DFT results

harmonic transition-state theory on RPBE//rev-vdW-DF2 predicts that the reaction CH3CO* → CH2CO* + H* on Ru(0001) has a log10(k$_f$/s⁻¹) at 200 °C of 5.9, a log10(k$_f$/s⁻¹) at 300 °C of 6.9, a log10(k$_f$/s⁻¹) at 400 °C of 7.7 and a log10 of the reverse rate constant in s⁻¹ at 300 °C, per site at unit coverages of 7.6.